Computed values

## amorphous In2O3 (in cells of 150 atoms)
TASK results
remark: a learned potential made the glass; not checked against measurements
mean m_e*: 0.226 m₀